First-principles data

Compound	Case	Functional	Remark	lg(r<sub>net</sub> / s⁻¹) per site, competing pathways excluded, T = 150 °C	lg(r<sub>net</sub> / s⁻¹) per site, competing pathways excluded, T = 250 °C	lg(r<sub>net</sub> / s⁻¹) per site, competing pathways excluded, T = 350 °C
a-SiO<sub>2</sub> (4.1 OH/nm²)	reaction O-H* + AlEt3 → O-AlEt2* + C2H6 (AlEt3 = triethylaluminium) at a full inhibitor layer of (dimethylamino)trimethylsilane (bound by SiMe3(NMe2) + H* → SiC3H9* + C2H7N; 2.8 per nm²), less one molecule per cell,, A = 1.45 nm², P = 10 Pa	transition-state theory on r²SCAN+rVV10	not checked against measurements; one patch of a glass that a learned potential made; the slab has a lower form; with estimated vibrations	2.7	1.7	1.1